crystal & space group & theory & Re(ε) at 633 nm & imaginary permittivity ε″ at 633 nm \\
\hline
ZrRhGe & Pnma & r²SCAN & 4.2 & 21 \\
BaCaCu2 & Amm2 & r²SCAN & -9.5 & 10 \\